Computed values

r2SCAN+rVV10 predicts that a surface Al atom (bonded to F and 3 O, and to C of the adsorbate; 1.5 Å below the adsorbate-free surface's top heavy atom) beside intact adsorbed GaMe3 on amorphous Al2O3 with 7.2 F atoms/nm² (coverage 0.90 per nm²) (remark: one small patch, and a learned potential made the glass; the surface is metastable, as it has a lower form; at best metastable, as a reacted form is lower; a bond of the surface opens) has a bond length Al-F of 1.80 Å, a shortest bond length Al-O of 1.88 Å, a longest bond length Al-O of 1.94 Å and a bond length Al-C (to the adsorbate) of 2.09 Å.